Simulation summary

Formula & Space group & Method & Remark & Formation energy referenced to the R3̄m phases of GaGeTe and GaGeS [meV per atom] \\
\hline
Ga2Ge2TeS & P2/m & rev-vdW-DF2 & doubtful: the cell and its end members may not have kept one structure & 1.050 \\